First-principles data

Q: What does HSE06 (partly with r2SCAN force constants) + T-matrix and Boltzmann transport give for substitutional K on the C site in 4H-SiC [#186] (4H, C(h) site, q = +1, 2 unpaired e⁻, no phonon–carrier scattering, defect density 1e20 cm⁻³, RTA at 300 K) (remark: the same calculation in r2SCAN missed its lab check on dopants that give free carriers; the defect's scattering is probably a little low; leaves out scattering by the defect's spin or reorientation; from a small supercell, whose images affect the defect strongly)?
A: The frequency below which phonons contribute 50% of κ$_L$ is 2.4 THz and the MFP below which phonons contribute 50% of the lattice thermal conductivity is 1700 nm.